Within rVV10, MnIrO4 (P2/m, monoclinic) ((100) in-plane biaxial strain of +2%) is found to have a net spin moment of 0.36 Bohr magnetons per atom.
SnGe (P63mc) was studied in PBEsol, where its average DOS within approximately ±0.2 eV of the Fermi level equals 0.043 states/eV per atom.